{"compound": "O-site F dopant in low-density a-InGaZnO4 (4.75 g/cc)", "system": "parent site O, CN = 3: Zn (2.06 Å), In (2.07 Å), In (2.09 Å)", "method": "HISS", "remark": "a learned potential made the glass; not checked against measurements; one site in one model", "transition level ε(-/+) measured down from the CBM [eV]": 0.29}